DFT results

Formula  System  Functional  Remark  Ē_d − E$_{V}$ of the lowest Ti d level in the CB [eV]  Onset of the lowest Ti d-derived states in the conduction band above the valence band maximum [eV]  top of the lowest Ti d-state band in the conduction band, VBM-referenced [eV]  Electron filling of the lowest Ti d-derived level in the conduction band [%]  Ti contribution to the lowest Ti d level in the conduction band [%]
P63mc 4H-SiC with 1.56% substitution of Si by Ti (7.6×10²⁰ cm⁻³)  periodic array of neutral dopants, site beside 4 C (quasi-cubic), at the undoped r2SCAN lattice, site symmetry 3m, no spin-orbit coupling  HSE06 on r2SCAN geometries  not checked against measurements; another form is close in energy, and other methods may prefer it  3.63  3.46  3.81  0.0  65